LDA gives SnC (space group P63mc) (+0.8% uniaxial strain along [11-20]) a directional harmonic mean hole mass ⟨1/m_h*⟩⁻¹ of 0.241 m_e, a strain energy of 0.733 meV/atom and an axial stress under uniaxial loading (tensile positive) of 1.871 GPa.
rVV10 gives C5H16N2O10P2 (space group P-1, triclinic) (at 0.5 GPa) (remark: doubtful) a directional harmonic mean hole mass ⟨1/m_h*⟩⁻¹ of 7.858 m_e.
PBEsol predicts that Li2HgGeS2Se2 (space group Fmm2, orthorhombic) (+2% biaxial strain in the (001) plane) (remark: doubtful) has a directional harmonic mean hole mass ⟨1/m_h*⟩⁻¹ of 0.487 m_e.
r2SCAN+D3(BJ) predicts that InGaO3 (space group Cmc21) (+2% biaxial strain in the (010) plane) has a directional harmonic mean hole mass ⟨1/m_h*⟩⁻¹ of 1.498 m_e, a strain energy of 7.510 meV/atom and an average in-plane stress (σ_xx + σ_yy)/2 (tensile > 0) of 5.036 GPa.
LDA gives C14H12Br4 (space group P-1, triclinic) (at 1.5 GPa) a directional harmonic mean hole mass ⟨1/m_h*⟩⁻¹ of 1.448 m_e.
PBEsol predicts that Mg2GeSiP4 (space group I-4, tetragonal) has a directional harmonic mean hole mass ⟨1/m_h*⟩⁻¹ of 0.334 m_e.
PBEsol predicts that Cs2TeAt6 (space group I4/mmm, tetragonal) (remark: doubtful) has a directional harmonic mean hole mass ⟨1/m_h*⟩⁻¹ of 0.595 m_e.
PBEsol gives Sc2S2Te (space group Immm, orthorhombic) (+3% biaxial strain in the (001) plane) a directional harmonic mean hole mass ⟨1/m_h*⟩⁻¹ of 0.274 m_e, a strain energy of 16.70 meV/atom and an average in-plane stress (σ_xx + σ_yy)/2 (tensile > 0) of 3.685 GPa.
HSE06 predicts that AgAl2S3I (space group Cm, monoclinic) (remark: doubtful) has a directional harmonic mean hole mass ⟨1/m_h*⟩⁻¹ of 0.865 m_e.
r2SCAN-L predicts that CO2 (space group Pbcn) (at 1.5 GPa) (remark: doubtful) has a directional harmonic mean hole mass ⟨1/m_h*⟩⁻¹ of 3.017 m_e.
LDA gives C6H6S6 (space group P21/c) (+1.6% uniaxial strain along [010]) a directional harmonic mean hole mass ⟨1/m_h*⟩⁻¹ of 3.963 m_e.
MS2 gives CClSb (space group I4mm) (at 1.5 GPa) a directional harmonic mean hole mass ⟨1/m_h*⟩⁻¹ of 0.982 m_e.